optB88-vdW predicts that CaCu2SiS4 (I-42m) (remark: doubtful: it includes the strain energy of another functional's geometry) has a formation energy per atom of -1.01 eV per atom.

PBEsol+D3 predicts that Ga2SSe2 (Imm2, No. 44) has a formation energy per atom of -0.68 eV per atom.